Within r2SCAN, the lead aluminum iridium oxide PbAlIrO6 (P-31c, trigonal) is found to have a Pb 6s electron count per atom (filled states) of 1.1, a DOS-weighted average of E − EF over occupied Pb 6s states of -7.82 eV, a Pb 6p electron count per atom (filled states) of 0.9, a DOS-weighted average of E − EF over occupied Pb 6p states of -5.15 eV, an Al 3p electron count per atom (filled states) of 0.6 and a DOS-weighted average of E − EF over occupied Al 3p states of -5.19 eV. Pd15AlSn4 (P4/mmm) was studied in r2SCAN, where its average Bader volume of Pd equals 16.3 Å3, its average Bader volume of Al equals 7.5 Å3 and its average Bader volume of Sn equals 15.5 Å3. NbWMo (I4mm) was studied in r2SCAN, where its EFG Vzz (Nb) equals 0.67 ×10²¹ V/m², its ηQ(Nb) equals 0.00, its abs(CQ) for Nb equals 5.16 MHz, its maximum niobium nuclear quadrupole resonance (NQR) frequency equals 0.861 MHz, its EFG Vzz (W) equals -1.07 ×10²¹ V/m² and its ηQ(W) equals 0.00. the rubidium manganese bromide Rb2Mn3Br8 (R-3m, rhombohedral) was studied in HSE06, where its computed Eg^dir equals 4.21 eV.